Computed values

An interstitial Ti atom in diamond-cubic germanium [Fd-3m, cubic] (at the measured lattice, charge +1, spin 3/2, about Td symmetry, nucleus: Ge with 4 Ge at 2.44 to 2.52 Å and 1 Ti at 2.88 Å, 2.88 Å from the atom with the most spin, mean of 6 alike) was studied in HSE06 (remark: the isotropic part lacks core polarization), where its smallest-magnitude principal value of the ⁷³Ge hyperfine tensor equals 1.67 MHz, its ⁷³Ge A-tensor principal component (second largest in magnitude) equals 1.84 MHz and its germanium-73 hyperfine interaction along the principal axis of strongest coupling equals -2.52 MHz.